Simulation summary

1. ordered Sn0.5Si0.5F3 (space group C2/c): r2SCAN+rVV10 energy gain upon hole self-trapping 1.63 eV, STH level depth 3.83 eV
2. Zn4NH4O2F5 (space group Pm): r2SCAN+rVV10 energy gain upon hole self-trapping 0.79 eV, STH level depth 1.78 eV
3. Sm3Sc(HO2)(SeO4)4(OH)3·4H2O (space group P1): r2SCAN+rVV10 energy gain upon hole self-trapping 1.61 eV, STH level depth 3.25 eV
4. SrCa2O6 (space group C2/c): r²SCAN energy gain upon hole self-trapping 0.93 eV, STH level depth 2.28 eV
5. Zn8MgGeF20 (space group C2/m): r²SCAN energy gain upon hole self-trapping 1.72 eV, STH level depth 3.30 eV
6. trigonal Mo2HfO8 (space group P-3m1): r2SCAN+rVV10 energy gain upon hole self-trapping 0.73 eV, STH level depth 1.77 eV